Simulation summary

With HSE06+D3(BJ), we obtain for InSnO₃ [P3̄1m] an elastic Debye temperature of 311.2 K.